r²SCAN and r²SCAN+rVV10 run on ordered Mg0.4Hg0.2Zn0.4Se (space group I-4m2) (remark: signs depend on the cell's orientation) finished: linear electro-optic coefficient r51 = 6.20 pm/V, linear electro-optic coefficient r13 = 3.24 pm/V
r²SCAN and r²SCAN+rVV10 run on MoTeSe (space group R3m) (remark: signs depend on the cell's orientation) finished: linear electro-optic coefficient r33 = -2.61 pm/V, linear electro-optic coefficient r13 = -0.07 pm/V, linear electro-optic coefficient r22 = -0.04 pm/V, linear electro-optic coefficient r51 = 0.03 pm/V
DFT (r2SCAN) run on LaHfF7 (space group P21) (remark: signs depend on the cell's orientation) finished: linear electro-optic coefficient r22 = -0.35 pm/V, linear electro-optic coefficient r32 = -0.33 pm/V, linear electro-optic coefficient r52 = -0.23 pm/V, linear electro-optic coefficient r43 = -0.21 pm/V, linear electro-optic coefficient r61 = -0.15 pm/V, linear electro-optic coefficient r12 = -0.13 pm/V
DFT (r2SCAN) run on H12Li4N6Zn (space group C222_1) (remark: signs depend on the cell's orientation) finished: linear electro-optic coefficient r63 = -1.74 pm/V, linear electro-optic coefficient r52 = -1.46 pm/V, linear electro-optic coefficient r41 = -1.10 pm/V
DFT (r2SCAN) run on Al2GeLa6S14 (space group P3) (remark: signs depend on the cell's orientation) finished: linear electro-optic coefficient r33 = -0.86 pm/V, linear electro-optic coefficient r11 = -0.41 pm/V, linear electro-optic coefficient r22 = -0.35 pm/V, linear electro-optic coefficient r13 = -0.24 pm/V, linear electro-optic coefficient r51 = -0.16 pm/V, linear electro-optic coefficient r41 = 0.04 pm/V
DFT (r2SCAN) run on La2WO6 (lanthanum tungsten oxide) (space group P2_12_12_1) (remark: signs depend on the cell's orientation) finished: linear electro-optic coefficient r41 = -0.23 pm/V, linear electro-optic coefficient r52 = -0.12 pm/V, linear electro-optic coefficient r63 = -0.04 pm/V
DFT (r2SCAN) run on B7FMg3O13 boracite (remark: signs depend on the cell's orientation) finished: linear electro-optic coefficient r33 = 1.19 pm/V, linear electro-optic coefficient r51 = -0.15 pm/V, linear electro-optic coefficient r22 = 0.10 pm/V, linear electro-optic coefficient r13 = 0.04 pm/V
r²SCAN and r²SCAN+rVV10 run on PtP2S6 (space group C2) (remark: signs depend on the cell's orientation) finished: linear electro-optic coefficient r61 = -3.04 pm/V, linear electro-optic coefficient r12 = -2.97 pm/V, linear electro-optic coefficient r22 = 2.63 pm/V, linear electro-optic coefficient r32 = -0.60 pm/V, linear electro-optic coefficient r43 = -0.35 pm/V, linear electro-optic coefficient r41 = -0.22 pm/V
DFT (r2SCAN) run on La2CuAlS5 (lanthanum copper aluminum sulfide) (space group Cmc2_1) (remark: signs depend on the cell's orientation) finished: linear electro-optic coefficient r33 = 1.78 pm/V, linear electro-optic coefficient r23 = 1.25 pm/V, linear electro-optic coefficient r13 = -0.97 pm/V, linear electro-optic coefficient r42 = 0.32 pm/V, linear electro-optic coefficient r51 = 0.16 pm/V
r²SCAN and r²SCAN+rVV10 run on Ga2MgSeTe3 (space group P1) (remark: signs depend on the cell's orientation) finished: linear electro-optic coefficient r12 = -0.62 pm/V, linear electro-optic coefficient r61 = -0.40 pm/V, linear electro-optic coefficient r32 = 0.38 pm/V, linear electro-optic coefficient r62 = 0.30 pm/V, linear electro-optic coefficient r21 = 0.21 pm/V, linear electro-optic coefficient r33 = -0.13 pm/V
DFT (r2SCAN) run on B3Ca4LuO10 (space group Cm) (remark: signs depend on the cell's orientation) finished: linear electro-optic coefficient r62 = -1.36 pm/V, linear electro-optic coefficient r21 = -0.97 pm/V, linear electro-optic coefficient r33 = 0.93 pm/V, linear electro-optic coefficient r11 = 0.91 pm/V, linear electro-optic coefficient r42 = -0.89 pm/V, linear electro-optic coefficient r31 = 0.81 pm/V
r²SCAN and r²SCAN+rVV10 run on ordered Mg0.25Hg0.75S (space group P-43m) (remark: signs depend on the cell's orientation) finished: linear electro-optic coefficient r41 = -11.0 pm/V
DFT (r2SCAN) run on Bi2TiO5 (bismuth titanium oxide) (space group Cmc2_1) (remark: signs depend on the cell's orientation) finished: linear electro-optic coefficient r42 = 5.89 pm/V, linear electro-optic coefficient r23 = 5.08 pm/V, linear electro-optic coefficient r13 = -0.84 pm/V, linear electro-optic coefficient r51 = 0.83 pm/V, linear electro-optic coefficient r33 = -0.34 pm/V
DFT (r2SCAN) run on GeO5Pb3 (space group P2_1) (remark: signs depend on the cell's orientation) finished: linear electro-optic coefficient r61 = 1.07 pm/V, linear electro-optic coefficient r63 = 0.90 pm/V, linear electro-optic coefficient r32 = -0.80 pm/V, linear electro-optic coefficient r43 = -0.66 pm/V, linear electro-optic coefficient r22 = -0.47 pm/V, linear electro-optic coefficient r52 = -0.46 pm/V
r²SCAN and r²SCAN+rVV10 run on AgIn3Se5 (silver indium selenide) (space group P1) (remark: signs depend on the cell's orientation) finished: linear electro-optic coefficient r52 = 3.27 pm/V, linear electro-optic coefficient r42 = 1.21 pm/V, linear electro-optic coefficient r51 = 1.13 pm/V, linear electro-optic coefficient r23 = 0.95 pm/V, linear electro-optic coefficient r13 = 0.90 pm/V, linear electro-optic coefficient r61 = 0.83 pm/V
DFT (r2SCAN) run on Cu2ZnSiSe3S (space group Cm) (remark: signs depend on the cell's orientation) finished: linear electro-optic coefficient r42 = -1.66 pm/V, linear electro-optic coefficient r23 = -1.42 pm/V, linear electro-optic coefficient r51 = 1.29 pm/V, linear electro-optic coefficient r13 = 1.07 pm/V, linear electro-optic coefficient r33 = -0.46 pm/V, linear electro-optic coefficient r11 = -0.34 pm/V